First-principles data

Q: What does DFT (PBEsol) give for a neutral palladium-on-indium antisite defect (next to 1 Al, 5 In and 8 Pd) in tetragonal ordered PdIn0.75Al0.25 (space group P4/mmm) (32-atom cell)?
A: The density of states within about 0.4 eV of the Fermi level is 0.363 states/eV per atom.

Q: What does vdW-DF-cx give for Ca6Ag16N (space group Im-3m)?
A: The density of states within about 0.4 eV of the Fermi level is 0.373 states/eV per atom.

Task: estimate the DFT (PBEsol) result for a neutral Al vacancy (next to 6 Ag and 6 Al) in Ag3Cu2Al3 (space group P3m1) (32-atom cell).
Answer: density of states within about 0.4 eV of the Fermi level 0.306 states/eV per atom

Q: What does DFT-LDA give for a neutral titanium-on-nickel antisite defect in tetragonal Al2NiTi (space group P4/mmm) (32-atom cell)?
A: The density of states within about 0.4 eV of the Fermi level is 0.654 states/eV per atom.

Task: estimate the r2SCAN meta-GGA result for a neutral iron vacancy (next to 4 Fe and 4 Ni) in cubic GaNiFe2 (space group F-43m) (32-atom cell).
Answer: density of states within about 0.4 eV of the Fermi level 0.529 states/eV per atom, spin polarisation near the Fermi level -31.75 %, net spin moment of the cell 41.97 μB and largest spin moment on one atom 2.911 μB

Task: estimate the DFT-LDA result for tetragonal InAu12Pd3 (space group P4/mmm).
Answer: density of states within about 0.4 eV of the Fermi level 0.311 states/eV per atom

Q: What does DFT (PBEsol) give for a cobalt substitutional on nickel in tetragonal Ni2FeMn (space group P4/mmm) (1 in 16)?
A: The density of states within about 0.4 eV of the Fermi level is 1.067 states/eV per atom, the net spin moment of the cell is 0.000 μB and the largest spin moment on one atom is 2.774 μB.

Task: estimate the r2SCAN+rVV10 result for a magnesium substitutional on palladium in beta-CuPd (25% Mg).
Answer: density of states within about 0.4 eV of the Fermi level 0.306 states/eV per atom

Q: What does DFT (PBEsol) give for a neutral germanium vacancy in rhombohedral La8Ge3AsTe4 (space group R-3m) (32-atom cell)?
A: The density of states within about 0.4 eV of the Fermi level is 0.437 states/eV per atom.

Task: estimate the r2SCAN meta-GGA result for a neutral germanium-on-silicon antisite defect (site 2 of 2) in monoclinic ordered Sn0.2Ge0.6Si0.2 (space group Cm) (30-atom cell).
Answer: density of states within about 0.4 eV of the Fermi level 0.041 states/eV per atom

Task: estimate the vdW-DF2 result for triclinic Pt3Co3ReMn2V3 (space group P-1) (remark: doubtful).
Answer: density of states within about 0.4 eV of the Fermi level 0.948 states/eV per atom, spin polarisation near the Fermi level -17.80 % and largest spin moment on one atom 2.802 μB

Task: estimate the HSE06 hybrid DFT result for a neutral aluminum-on-nickel antisite defect in monoclinic Al9Ni2 (space group P2_1/c) (44-atom cell).
Answer: density of states within about 0.4 eV of the Fermi level 0.287 states/eV per atom